DFT results

Task: estimate the r²SCAN result for DyPtAl in Pnma.
Answer: r2SCAN plasma frequency 3.60 eV, r2SCAN resistivity of a square wire of width 8 nm at 300 K 43.3 μΩ-cm, phonon-limited resistivity at 77 K from the Ziman formula (r2SCAN) 6.34 μΩ-cm, τ_Drude (300 K, r2SCAN) 11.2 fs, temperature coefficient of the phonon-limited resistivity at 300 K 0.355 % per K and r2SCAN electrical resistivity anisotropy ratio (max/min) 2.01

Task: estimate the r²SCAN result for YMg₄Cu in Cmmm.
Answer: r2SCAN plasma frequency 3.56 eV, r2SCAN resistivity of a square wire of width 8 nm at 300 K 24.0 μΩ-cm, phonon-limited resistivity at 77 K from the Ziman formula (r2SCAN) 4.30 μΩ-cm, τ_Drude (300 K, r2SCAN) 14.6 fs, r2SCAN relative temperature coefficient of the electron-phonon resistivity, d(ln ρ)/dT, at 300 K 0.361 % per K and ρ_max/ρ_min over crystal directions 3.06

Q: What does r²SCAN give for SrCu₉Ge₄ in I4/mcm?
A: The r2SCAN plasma frequency is 3.40 eV, the r2SCAN resistivity of a square wire of width 8 nm at 300 K is 43.1 μΩ-cm, the phonon-limited resistivity at 77 K from the Ziman formula (r2SCAN) is 3.10 μΩ-cm, the τ_Drude (300 K, r2SCAN) is 22.2 fs, the r2SCAN relative temperature coefficient of the electron-phonon resistivity, d(ln ρ)/dT, at 300 K is 0.358 % per K and the r2SCAN electrical resistivity anisotropy ratio (max/min) is 1.13.

Task: estimate the r²SCAN result for Ni₃PtSi₄ in P2₁/m.
Answer: r2SCAN plasma frequency 4.60 eV, r2SCAN resistivity of a square wire of width 8 nm at 300 K 22.7 μΩ-cm, phonon-limited resistivity at 77 K from the Ziman formula (r2SCAN) 2.22 μΩ-cm, τ_Drude (300 K, r2SCAN) 13.9 fs, r2SCAN relative temperature coefficient of the electron-phonon resistivity, d(ln ρ)/dT, at 300 K 0.380 % per K and ρ_max/ρ_min over crystal directions 1.70

Q: What does the bands' velocities (r2SCAN, with PBEsol's spin-orbit correction) give for Sc₃Pd₇Au₂ in Cmmm (spin-orbit: if heavy)?
A: The r2SCAN plasma frequency is 3.59 eV.

Q: What does r²SCAN give for DyZnGa in P6̄m2?
A: The r2SCAN plasma frequency is 2.39 eV, the r2SCAN resistivity of a square wire of width 8 nm at 300 K is 51.5 μΩ-cm, the phonon-limited resistivity at 77 K from the Ziman formula (r2SCAN) is 3.64 μΩ-cm, the τ_Drude (300 K, r2SCAN) is 39.8 fs, the r2SCAN relative temperature coefficient of the electron-phonon resistivity, d(ln ρ)/dT, at 300 K is 0.356 % per K and the r2SCAN electrical resistivity anisotropy ratio (max/min) is 4.04.

Q: What does r²SCAN give for Tb₃Au₅Zn₆ in Immm?
A: The r2SCAN plasma frequency is 4.37 eV, the r2SCAN resistivity of a square wire of width 8 nm at 300 K is 30.0 μΩ-cm, the phonon-limited resistivity at 77 K from the Ziman formula (r2SCAN) is 7.68 μΩ-cm, the τ_Drude (300 K, r2SCAN) is 7.3 fs, the r2SCAN relative temperature coefficient of the electron-phonon resistivity, d(ln ρ)/dT, at 300 K is 0.342 % per K and the ρ_max/ρ_min over crystal directions is 2.65.

Task: estimate the r²SCAN result for SmNiGe3 in Cmmm.
Answer: r2SCAN plasma frequency 4.04 eV, r2SCAN resistivity of a square wire of width 8 nm at 300 K 37.7 μΩ-cm, phonon-limited resistivity at 77 K from the Ziman formula (r2SCAN) 5.36 μΩ-cm, τ_Drude (300 K, r2SCAN) 10.1 fs, r2SCAN relative temperature coefficient of the electron-phonon resistivity, d(ln ρ)/dT, at 300 K 0.353 % per K and r2SCAN electrical resistivity anisotropy ratio (max/min) 4.15

Q: What does r²SCAN give for RbAg₃Au₂ in Cmcm?
A: The r2SCAN plasma frequency is 3.82 eV, the phonon-limited resistivity at 77 K from the Ziman formula (r2SCAN) is 3.22 μΩ-cm, the τ_Drude (300 K, r2SCAN) is 23.3 fs, the r2SCAN relative temperature coefficient of the electron-phonon resistivity, d(ln ρ)/dT, at 300 K is 0.341 % per K, the ρ_max/ρ_min over crystal directions is 7.96 and the electron-phonon resistivity at 300 K along the direction of highest conductivity is 7.23 μΩ-cm.

Task: estimate the r²SCAN result for Ni₂Be₂P in P3m1.
Answer: r2SCAN plasma frequency 4.72 eV, r2SCAN resistivity of a square wire of width 8 nm at 300 K 21.7 μΩ-cm, phonon-limited resistivity at 77 K from the Ziman formula (r2SCAN) 1.61 μΩ-cm, τ_Drude (300 K, r2SCAN) 14.8 fs, temperature coefficient of the phonon-limited resistivity at 300 K 0.409 % per K and r2SCAN electrical resistivity anisotropy ratio (max/min) 2.77

Task: estimate the r²SCAN result for PtBe4Al in R-3m.
Answer: r2SCAN plasma frequency 5.02 eV, r2SCAN resistivity of a square wire of width 8 nm at 300 K 26.6 μΩ-cm, phonon-limited resistivity at 77 K from the Ziman formula (r2SCAN) 1.02 μΩ-cm, τ_Drude (300 K, r2SCAN) 17.2 fs, temperature coefficient of the phonon-limited resistivity at 300 K 0.473 % per K and r2SCAN electrical resistivity anisotropy ratio (max/min) 1.25

Q: What does r²SCAN give for ScTi₅N₆ in C2/m?
A: The r2SCAN plasma frequency is 5.71 eV, the r2SCAN resistivity of a square wire of width 8 nm at 300 K is 36.0 μΩ-cm, the phonon-limited resistivity at 77 K from the Ziman formula (r2SCAN) is 1.87 μΩ-cm, the τ_Drude (300 K, r2SCAN) is 6.2 fs, the temperature coefficient of the phonon-limited resistivity at 300 K is 0.440 % per K and the r2SCAN electrical resistivity anisotropy ratio (max/min) is 1.32.